{"formula": "MgPd14Sn", "sg": "P4/mmm", "xc": "r²SCAN", "plasma energy ħω_p [eV]": 4.27, "root-mean-square Fermi velocity [×10⁵ m/s]": 3.22, "ρ·λ [×10⁻¹⁶ Ω m²]": 10.2, "minimum unscreened plasma frequency [eV]": 3.83, "Drude plasma energy (maximum over directions) [eV]": 4.48, "best-axis ρλ [×10⁻¹⁶ Ω m²]": 9.46}